Simulation summary

formula & symmetry & theory & DFT (RPBE) adsorption energy for C* [eV] \\
\hline
cubic LiThCu4 & F-43m & RPBE & 2.97 \\